Calculated properties

Calculations on Sn3P2Se6 (P-3) with PET-OMAD-S (machine-learned potential) yield a GH of 11.16 GPa, a Young's modulus (Voigt–Reuss–Hill average) of 30.41 GPa, an elastic modulus C11 of 49.37 GPa, an elastic modulus C12 of 35.39 GPa, an elastic modulus C13 of 24.46 GPa and an elastic modulus C33 of 64.05 GPa.
Calculations on ordered Cd0.8Zn0.2Te (I-4) with Stillinger-Weber (force field) yield a GH of 20.21 GPa, a Young's modulus (Voigt–Reuss–Hill average) of 52.70 GPa, an elastic modulus C11 of 68.88 GPa, an elastic modulus C12 of 31.32 GPa, an elastic modulus C13 of 34.01 GPa and an elastic modulus C33 of 65.70 GPa.
With r2SCAN meta-GGA, we obtain for AsAuO4 (I-4) a GH of 35.81 GPa, a Young's modulus (Voigt–Reuss–Hill average) of 88.97 GPa, an elastic modulus C11 of 188.8 GPa, an elastic modulus C12 of -33.96 GPa, an elastic modulus C13 of 43.09 GPa and an elastic modulus C33 of 60.69 GPa.
Calculations on CuNbRu (I4mm) with SevenNet-l3i5 (machine-learned potential) yield a GH of 60.28 GPa, a Young's modulus (Voigt–Reuss–Hill average) of 164.5 GPa, an elastic modulus C11 of 248.2 GPa, an elastic modulus C12 of 199.9 GPa, an elastic modulus C13 of 163.8 GPa and an elastic modulus C33 of 271.5 GPa.
Calculations on Ga2Ni4SrY2 (C2/m) with MACE-MPA-0 (machine-learned potential) yield a GH of 33.05 GPa, a Young's modulus (Voigt–Reuss–Hill average) of 86.62 GPa, a Poisson's ratio from the Hill-averaged bulk and shear moduli of 0.310, an aggregate compressional wave velocity VP of 4.395 km s⁻¹, an isotropic aggregate VS of 2.305 km s⁻¹ and a Debye temperature from elastic constants of 287.8 K.
With r2SCAN meta-GGA, we obtain for Cu4In4S4Se3Te (P1) a GH of 23.58 GPa, a Young's modulus (Voigt–Reuss–Hill average) of 62.74 GPa, a highest Gamma-point phonon wavenumber of the calculated cell of 324.5 cm⁻¹, an excess enthalpy over a mechanical mixture of P1 CuInSeS and P1 CuInTeS of 10.21 meV per atom, a Poisson's ratio from the Hill-averaged bulk and shear moduli of 0.331 and an aggregate compressional wave velocity VP of 4.182 km s⁻¹.
Calculations on CuIrS2 (C2/m) with PET-OMAD-S (machine-learned potential) yield a GH of 42.05 GPa, a Young's modulus (Voigt–Reuss–Hill average) of 113.3 GPa, a Poisson's ratio from the Hill-averaged bulk and shear moduli of 0.348, an aggregate compressional wave velocity VP of 4.710 km s⁻¹, an isotropic aggregate VS of 2.276 km s⁻¹ and a Debye temperature from elastic constants of 300.0 K.
Calculations on Au5CoIn4 (Cm) with PET-OMat-S (machine-learned potential) yield a GH of 14.99 GPa, a Young's modulus (Voigt–Reuss–Hill average) of 42.31 GPa, a Poisson's ratio from the Hill-averaged bulk and shear moduli of 0.412, an aggregate compressional wave velocity VP of 2.884 km s⁻¹, an isotropic aggregate VS of 1.118 km s⁻¹ and a Debye temperature from elastic constants of 137.2 K.
Calculations on CaLa2O6Zr (R-3) with MACE-MPA-0 (machine-learned potential) yield a GH of 52.29 GPa, a Young's modulus (Voigt–Reuss–Hill average) of 130.3 GPa, an elastic modulus C11 of 202.8 GPa, an elastic modulus C12 of 86.73 GPa, an elastic modulus C13 of 31.49 GPa and an elastic modulus C33 of 115.6 GPa.
With PET-MAD-S 1.6 (machine-learned potential), we obtain for P4SeTe3Y4 (Cm) a GH of 34.78 GPa, a Young's modulus (Voigt–Reuss–Hill average) of 87.09 GPa, a highest Gamma-point phonon wavenumber of the calculated cell of 347.7 cm⁻¹, an excess enthalpy over a mechanical mixture of P21/m YPSe and P21/m YPTe of 14.71 meV per atom, a Poisson's ratio from the Hill-averaged bulk and shear moduli of 0.252 and an aggregate compressional wave velocity VP of 4.388 km s⁻¹.
Calculations on CaIn2Ni2 (P-1) with PET-OMat-S (machine-learned potential) yield a GH of 23.83 GPa, a Young's modulus (Voigt–Reuss–Hill average) of 63.70 GPa, a Poisson's ratio from the Hill-averaged bulk and shear moduli of 0.337, an aggregate compressional wave velocity VP of 3.929 km s⁻¹, an isotropic aggregate VS of 1.950 km s⁻¹ and a Debye temperature from elastic constants of 238.0 K.
With EAM (force field), we obtain for Au5Cu3 (P4/mmm) a GH of 35.12 GPa, a Young's modulus (Voigt–Reuss–Hill average) of 97.22 GPa, an elastic modulus C11 of 200.4 GPa, an elastic modulus C12 of 105.6 GPa, an elastic modulus C13 of 129.8 GPa and an elastic modulus C33 of 141.8 GPa.